- (102)-oriented monoclinic PdPt3Pb4 surface (P2_1/m, No. 11): DFT-r2SCAN workfunction 4.03 eV